Calculated properties

Compound; Case; Functional; Remark; Result
an interstitial O2 molecule in amorphous In-Ga-Zn oxide (In:Ga:Zn = 3:1:1); at a site beside a void where it rests at charge 0 as a triplet O2 molecule, with O bonded to no metal, and O bonded to no metal; HISS; "a learned potential made the glass; not checked against measurements, and a related check on crystals missed; one site in one model"; "transition level below conduction band (0/-2) 0.60 eV; transition level below conduction band (0/-1) 0.92 eV; transition level below conduction band (-1/-2) 0.28 eV"
O_i defect in amorphous In-Ga-Zn oxide, cation ratio In:Ga:Zn = 1:3:2; site with a peroxide configuration at q = 0, O–Ga and O–Zn bonds of 1.92 and 2.12 Å on one O and 1.89 and 2.00 Å on the other, respectively; DFT (r2SCAN); "a learned potential made the glass; not checked against measurements, and a related check on crystals missed; the RPA puts such levels lower in energy; one site in one model"; transition level below conduction band (0/-2) 0.91 eV
H interstitial in low-density amorphous InGaZnO₄ (4.75 g/cm³); mean across sites; DD-PBE0; "a learned potential made the glass; not checked against measurements"; transition level below conduction band (+1/-1, counting only the hydride at -1) 0.02 eV
F on O's site in amorphous In-Ga oxide (In:Ga = 1:1); at an O site originally bonded to Ga at 1.82 Å, Ga at 2.01 Å, In at 2.16 Å, In at 2.20 Å; HSE06 (relaxed in HSE06); "a learned potential made the glass; not checked against measurements; one site in one model"; transition level below conduction band (+1/-1) -0.97 eV
Cl_N in free-standing monolayer h-BN; -; r2SCAN+rVV10; "the conduction band edge is a weakly bound state; such values missed their lab check"; "transition level below conduction band (+2/+1) 5.96 eV; transition level below conduction band (+1/0) 5.47 eV; transition level below conduction band (0/-1) 0.42 eV"
V_O in a-In-Ga-Zn-O (In:Ga:Zn = 2:1:1); mean across sites; hybrid DFT (HSE06); "a learned potential made the glass; not checked against measurements; the RPA puts such levels lower in energy; some of its traps are shallow in r2SCAN, and may ionise in a larger cell"; "transition level below conduction band (+2/0) -0.26 eV; transition level below conduction band (+2/0, after any downhill hop at each charge) -0.43 eV; transition level below conduction band (+2/0, with both charges kept at one site) -0.01 eV"
H_i defect in amorphous In-Zn oxide, cation ratio In:Zn = 1:1; 162-atom supercell, sample 6; HSE06 (relaxed in HSE06); "a learned potential made the glass; not checked against measurements; the RPA puts such levels lower in energy"; transition level below conduction band (+1/-1, between each charge's most stable site, counting only the hydride at -1) -0.85 eV
STHs (O-O peroxide defect, q = +2) in a-In-Ga-O (In/Ga = 2/1); on atoms within a few angstroms of one oxygen site at the valence band top, originally bonded to indium atoms at 2.06, 2.10 and 2.28 Å; HISS; "a learned potential made the glass; not checked against measurements, and a related check on crystals missed; one site in one model"; "transition level below conduction band (+2/0) 1.78 eV; transition level above valence band (+2/0) 1.58 eV"
STHs (O-O peroxide defect, q = +2) in a-In-Ga-O (In/Ga = 1/2); on atoms within a few angstroms of one oxygen site at the valence band top, originally bonded to gallium at 1.95 Å and indium at 2.14 and 2.23 Å; DD-PBE0; "a learned potential made the glass; not checked against measurements, and a related check on crystals missed; one site in one model"; "transition level below conduction band (+2/0) 1.94 eV; transition level above valence band (+2/0) 1.99 eV"
O_i defect in amorphous In-Ga-Zn oxide, cation ratio In:Ga:Zn = 3:2:1; at a site where it rests at charge 0 as a peroxide ion, with O bonded to In at 2.15 Å, Zn at 2.17 Å, In at 2.55 Å, and O bonded to Ga at 1.88 Å, Zn at 2.19 Å; HISS; "a learned potential made the glass; not checked against measurements, and a related check on crystals missed; a single hole may be bound too weakly; one site in one model"; "transition level below conduction band (0/-1) 0.90 eV; transition level below conduction band (-1/-2) 1.56 eV; transition level above valence band (0/-1) 2.41 eV; transition level above valence band (-1/-2) 1.75 eV"
substitutional nitrogen impurity (N_O) in amorphous Ga₂O₃; at the position of a host O atom formerly bound to Ga (1.86 Å), Ga (1.90 Å) and Ga (1.92 Å); HISS; "a learned potential made the glass; not checked against measurements, and a related check on crystals missed; one site in one model"; "transition level below conduction band (+1/-1) 1.82 eV; transition level above valence band (+1/-1) 2.50 eV"
O-site N in amorphous In-Zn mixed oxide ([In]:[Zn] = 5:1); O site originally coordinated by four In atoms at 2.08, 2.13, 2.17 and 2.27 Å; DFT (r2SCAN); "a learned potential made the glass; not checked against measurements, and a related check on crystals missed; a single hole may be bound too weakly; one site in one model"; "transition level below conduction band (+1/0) 0.39 eV; transition level below conduction band (0/-1) 0.40 eV; transition level above valence band (+1/0) 0.36 eV; transition level above valence band (0/-1) 0.35 eV"
O_i defect in amorphous In-Ga-Zn oxide, cation ratio In:Ga:Zn = 10:1:1; peroxide site, bond lengths at q = 0: O(1)–Zn 2.00 Å, O(1)–In 2.14 Å, O(2)–In 2.17 and 2.41 Å; DD-PBE0; "a learned potential made the glass; not checked against measurements, and a related check on crystals missed; one site in one model"; "transition level below conduction band (0/-2) 0.89 eV; transition level above valence band (0/-2) 1.81 eV"
single N-for-O substitution in an amorphous oxide with cation composition In:Ga:Zn = 1:2:1; where the host O had one 1.86 Å bond to Ga and two bonds to In of 2.06 and 2.16 Å; hybrid DFT (HSE06); "a learned potential made the glass; not checked against measurements, and a related check on crystals missed; a single hole may be bound too weakly; one site in one model; may include the glass's own relaxation"; "transition level below conduction band (+1/0) 1.06 eV; transition level below conduction band (0/-1) 0.72 eV; transition level above valence band (+1/0) 1.64 eV; transition level above valence band (0/-1) 1.98 eV"
H_i defect in amorphous In-Ga-Zn oxide, cation ratio In:Ga:Zn = 4:2:3; 168-atom supercell, sample 5; DD-PBE0; "a learned potential made the glass; not checked against measurements"; "transition level below conduction band (+1/-1, between each charge's most stable site, counting only the hydride at -1) -0.76 eV; transition level below conduction band (+1/-1, between each charge's most stable site) -0.52 eV"
O-site N in amorphous In-Ga mixed oxide ([In]:[Ga] = 1:5); at the position of a host O atom formerly bound to Ga (1.83 Å), Ga (1.95 Å) and Ga (1.95 Å); HSE06 (relaxed in HSE06); "a learned potential made the glass; not checked against measurements, and a related check on crystals missed; the RPA puts such levels lower in energy; one site in one model"; transition level below conduction band (+1/-1) 0.80 eV
(O₂)_i in a-InZnO (In:Zn = 1:2); at a site beside a void where it rests at charge 0 as a triplet O2 molecule, with O bonded to Zn at 2.17 Å, Zn at 2.43 Å, and O bonded to no metal; HISS; "a learned potential made the glass; not checked against measurements, and a related check on crystals missed; one site in one model"; "transition level below conduction band (0/-2) 1.02 eV; transition level below conduction band (0/-1) 1.50 eV; transition level below conduction band (-1/-2) 0.54 eV"
O-site N in amorphous Ga-Zn mixed oxide ([Ga]:[Zn] = 1:5); mean across sites; DD-PBE0; "a learned potential made the glass; not checked against measurements, and a related check on crystals missed; a single hole may be bound too weakly"; "transition level below conduction band (+1/0) 1.74 eV; transition level below conduction band (0/-1) 1.37 eV; transition level above valence band (+1/0) 1.86 eV; transition level above valence band (0/-1) 2.23 eV"
single N-for-O substitution in an amorphous oxide with cation composition In:Ga:Zn = 5:1:6; O site originally coordinated by four In atoms at 1.99, 2.19, 2.20 and 2.24 Å; DD-PBE0; "a learned potential made the glass; not checked against measurements, and a related check on crystals missed; a single hole may be bound too weakly; one site in one model"; "transition level below conduction band (+1/0) 0.87 eV; transition level below conduction band (0/-1) 1.76 eV; transition level above valence band (+1/0) 1.95 eV; transition level above valence band (0/-1) 1.06 eV"
H_i defect in amorphous In-Ga-Zn oxide, cation ratio In:Ga:Zn = 5:1:3; 168-atom supercell, sample 6; DFT (r2SCAN); "a learned potential made the glass; not checked against measurements; the RPA puts such levels lower in energy; the trap may ionise in a larger cell"; transition level below conduction band (+1/-1, between each charge's most stable site) -1.01 eV
O-site F in amorphous Ga-Zn mixed oxide ([Ga]:[Zn] = 1:1); at the position of a host O atom formerly bound to Ga (1.88 Å), Ga (1.88 Å) and Ga (1.97 Å); HSE06 (relaxed in HSE06); "a learned potential made the glass; not checked against measurements; one site in one model"; transition level below conduction band (+1/-1) -0.05 eV
interstitial O in amorphous In-Zn oxide (In:Zn = 1:5); at a site where it rests at charge 0 as a peroxide ion, with O bonded to Zn at 1.96 Å, Zn at 2.01 Å, Zn at 2.17 Å, and O bonded to Zn at 2.05 Å, In at 2.20 Å; DFT (r2SCAN); "a learned potential made the glass; not checked against measurements, and a related check on crystals missed; a single hole may be bound too weakly; one site in one model; a lower form of another sort isn't counted"; "transition level below conduction band (0/-1) 0.37 eV; transition level below conduction band (-1/-2) 0.59 eV; transition level above valence band (0/-1) 0.46 eV; transition level above valence band (-1/-2) 0.24 eV"
Cl on O's site in amorphous In-Ga-Zn oxide (In:Ga:Zn = 1:4:1); at an O site originally bonded to Ga at 1.88 Å, Ga at 1.89 Å, Ga at 2.00 Å; HISS; "a learned potential made the glass; not checked against measurements; one site in one model; may include the glass's own relaxation; the ion has left its site, so it's more like an interstitial near a neutral vacancy; includes a lasting rearrangement of the glass"; transition level below conduction band (+1/-1) -0.13 eV
single N-for-O substitution in an amorphous oxide with cation composition In:Ga:Zn = 2:1:3; on a host O site, original nearest neighbours Zn (1.98 Å), Zn (2.02 Å), In (2.07 Å) and In (2.23 Å); DFT (r2SCAN); "a learned potential made the glass; not checked against measurements, and a related check on crystals missed; the RPA puts such levels lower in energy; one site in one model"; transition level below conduction band (+1/-1) 0.75 eV
STHs (O-O peroxide defect, q = +2) in a-Ga-Zn-O (Ga/Zn = 5/1); on atoms within a few Å of an O site at the top of the valence band, originally bonded to Ga at 1.86 Å, Zn at 1.96 Å, Zn at 1.97 Å, Ga at 2.14 Å; hybrid DFT (HSE06); "a learned potential made the glass; not checked against measurements, and a related check on crystals missed; one site in one model"; "transition level below conduction band (+2/0) 2.43 eV; transition level above valence band (+2/0) 0.96 eV"
H_i defect in amorphous In-Ga-Zn oxide, cation ratio In:Ga:Zn = 1:1:2; mean across sites; DD-PBE0; "a learned potential made the glass; not checked against measurements"; transition level below conduction band (+1/-1, counting only the hydride at -1) -0.44 eV
single N-for-O substitution in an amorphous oxide with cation composition In:Ga:Zn = 4:1:1; mean across sites; hybrid DFT (HSE06); "a learned potential made the glass; not checked against measurements, and a related check on crystals missed; the RPA puts such levels lower in energy"; transition level below conduction band (+1/-1) 0.48 eV
single N-for-O substitution in an amorphous oxide with cation composition In:Ga:Zn = 2:3:1; on a host O site, original nearest neighbours Ga (1.86 Å), Ga (2.06 Å), In (2.20 Å) and In (2.23 Å); DD-PBE0; "a learned potential made the glass; not checked against measurements, and a related check on crystals missed; a single hole may be bound too weakly; one site in one model"; "transition level below conduction band (+1/0) 1.38 eV; transition level below conduction band (0/-1) 1.90 eV; transition level above valence band (+1/0) 2.47 eV; transition level above valence band (0/-1) 1.94 eV"
O interstitial in amorphous In₂O₃; at a site where it relaxes in charge state 0 to a peroxide ion, with O–In bonds of 2.12 and 2.20 Å on one O and 2.17 and 2.21 Å on the other; hybrid DFT (HSE06); "a learned potential made the glass; not checked against measurements, and a related check on crystals missed; a single hole may be bound too weakly; one site in one model"; "transition level below conduction band (0/-1) -0.18 eV; transition level below conduction band (-1/-2) 0.64 eV; transition level above valence band (0/-1) 2.22 eV; transition level above valence band (-1/-2) 1.40 eV"
N on O's site in amorphous In-Ga oxide (In:Ga = 3:1); at an O site originally bonded to Ga at 1.82 Å, In at 2.23 Å, In at 2.24 Å; DD-PBE0; "a learned potential made the glass; not checked against measurements, and a related check on crystals missed; a single hole may be bound too weakly; one site in one model"; "transition level below conduction band (+1/0) 0.74 eV; transition level below conduction band (0/-1) 0.85 eV; transition level above valence band (+1/0) 2.26 eV; transition level above valence band (0/-1) 2.16 eV"
single Cl-for-O substitution in an amorphous oxide with cation composition In:Ga:Zn = 2:1:2; parent site O, CN = 4: Zn (2.01 Å), In (2.08, 2.19, 2.24 Å); DFT (r2SCAN); "a learned potential made the glass; not checked against measurements; one site in one model; the ion has left its site, so it's more like an interstitial near a neutral vacancy"; transition level below conduction band (+1/-1) -0.70 eV
single F-for-O substitution in an amorphous oxide with cation composition In:Ga:Zn = 1:3:6; where the host O had one 1.79 Å bond to Ga and two bonds to Zn of 1.90 and 2.00 Å; hybrid DFT (HSE06); "a learned potential made the glass; not checked against measurements; one site in one model; a lower form of another sort isn't counted"; transition level below conduction band (+1/-1) -0.44 eV